Calculated properties

Mg2Cd2STe3 [Cm], (001) biaxial strain, ε = -2.4%
functional: DFT-PBEsol
remark: doubtful
mean electronic dielectric constant ε∞: 6.659
n_avg (long-wavelength limit, mean over directions): 2.580